First-principles data

Compound; Space group; System; Theory; Remark; Lattice constant c [Å]
Bi2Ge3O9; P6_3/m; Si substituting for Bi, 1 in every 4 substituted; r2SCAN+D3(BJ); doubtful; 9.732